First-principles data

Compound & Space group & System & Functional & Result & observed \\
\hline
LiCrMoCl7 & P2/c & - & r²SCAN & calculated E$_{gap}$ 1.5 eV & - \\
AlRuO$_{4}$ & P2$_{1}$/c, #14 & - & r²SCAN & crystallographic density D$_{x}$ 5.43 g cm⁻³; energy relative to the most stable decomposition products 7 meV atom⁻¹; cohesive energy 5.53 eV per atom & - \\
defect chalcopyrite zinc thiogallate & - & - & r2SCAN+rVV10 & calculated E$_{gap}$ 3.0 eV & - \\
Na$_{2}$FeO$_{4}$ (sodium ferrate) & Fd$\bar{3}$m, #227 & - & r2SCAN+U & crystallographic density D$_{x}$ 3.22 g cm⁻³; energy relative to the most stable decomposition products 178 meV atom⁻¹ & - \\
Sr$_{2}$Ir$_{3}$Ga & R$\bar{3}$m, #166 & - & r²SCAN & cell volume per atom 19 A^3/atom & - \\
Sb2C6AsF9 & Pm & - & r²SCAN & cell volume per atom 15 A^3/atom & - \\
LiLaSi & I41md & - & r²SCAN & formation energy per atom -0.5 eV per atom & - \\
BaZr(BO$_{3}$)$_{2}$ (barium zirconium borate) & C2/c, #15 & - & r²SCAN & calculated E$_{gap}$ 4.1 eV & - \\
Ca$_{6}$MgTl$_{2}$ & Immm, #71 & - & r²SCAN & crystallographic density D$_{x}$ 3.52 g cm⁻³; cohesive energy 2.31 eV per atom & - \\
Li$_{5}$CdGeBi & R3m, #160 & - & GGA-PBE & cell volume per atom 18 A^3/atom & - \\
ThSe$_{2}$ (thorium diselenide) & P$\bar{6}$2m, #189 & - & r2SCAN+rVV10 & crystallographic density D$_{x}$ 8.54 g cm⁻³; energy relative to the most stable decomposition products 7 meV atom⁻¹; cohesive energy 5.95 eV per atom & ThSe2 (Pnma): density = 8.5 g/cm³ \\
IrPSe & P2$_{1}$3, #198 & - & rev-vdW-DF2 & magnetization M 0.0 Bohr magnetons per atom & - \\
YAgZn$_{2}$Te$_{4}$ & P3m1, #156 & - & r2SCAN+rVV10 & crystallographic density D$_{x}$ 5.85 g cm⁻³; energy relative to the most stable decomposition products 29 meV atom⁻¹; cohesive energy 3.39 eV per atom & - \\
Zr$_{5}$Zn$_{3}$ & P6$_{3}$/mcm, #193 & - & r²SCAN & crystallographic density D$_{x}$ 6.86 g cm⁻³; energy relative to the most stable decomposition products 56 meV atom⁻¹; cohesive energy 4.29 eV per atom; electronic density of states at the Fermi level N(E$_{F}$) 1.13 per eV per atom & - \\
Cu$_{2}$ZnTcO$_{6}$ & P$\bar{1}$, #2 & - & r²SCAN & crystallographic density D$_{x}$ 6.03 g cm⁻³; energy relative to the most stable decomposition products 77 meV atom⁻¹; cohesive energy 4.43 eV per atom; electronic density of states at the Fermi level N(E$_{F}$) 0.12 per eV per atom & - \\
zircon-type scandium vanadate & I4$_{1}$/amd, #141 & temperature: 1200 & PET-MAD corrected by r2SCAN, by classical dynamics & average coefficient of linear thermal expansion between 300 K and 1200 K from MD simulations using a DFT-corrected machine-learning potential 8.6 ×10⁻⁶ K⁻¹ & - \\